Calculated properties

* Ge₄SiO₄TeSe₅ (space group P4̄, No. 81), gap: G0W0, wavelength: 193, period: 100, width: 30, height: 150: Meep, on r²SCAN with the gap of G0W0@r²SCAN ER of the wire-grid polarizer (WGP) at 193 nm 29.2 dB, wire grid polarizer transmission (193 nm) 27 %
* GaInN₂ (space group Pna2₁, No. 33): Meep, on r²SCAN with the gap of HSE06 ER of the wire-grid polarizer (WGP) at 193 nm 37.1 dB, wire grid polarizer transmission (193 nm) 24 %